Computed values

Hf1 Rh2 Ta1 (P-1)
functional: optB88-vdW
remark: doubtful: it includes the strain energy of another functional's geometry
mixing enthalpy with respect to P21/m TaRh and P21/m HfRh: 26.59 meV atom⁻¹